Simulation summary

At the TM level, tetragonal SnCd₂GeAs₄ (I4̄) shows a heat of formation of -0.04 eV/atom. According to rev-vdW-DF2, hexagonal GaPd₂La₂As (P6̄m2) has a heat of formation of -1.00 eV/atom. At the optPBE-vdW level, triclinic Pb₂ZnBeSbPAs₂ (P1) shows a heat of formation of 0.01 eV/atom. At the RPA@r²SCAN level, tetragonal Ni₅SiAs (P4/mmm) (remark: doubtful: it includes the strain energy of another functional's geometry) shows a heat of formation of -0.28 eV/atom.